First-principles data

With HSE06 on r2SCAN geometries, we obtain for an O atom (bonded to 1 In, 1 Ga and 1 Zn at 1.83 to 2.10 Å) in amorphous InGaZnO4 (cooled at 3 K/ps) (defect-free, quenched sample 8) (remark: such values missed their lab check; a learned potential made the glass) a ¹⁷O C_Q of 5.72 MHz.